Within r2SCAN, at 300 K with vibrations, Heusler ScCu₂Al is found to have a r2SCAN volume at 300 K including vibrational effects of 14.81 A^3/atom.
Within r2SCAN, at 300 K with vibrations, Cd₃BeS₄ in I-42m is found to have a r2SCAN volume at 300 K including vibrational effects of 22.24 A^3/atom.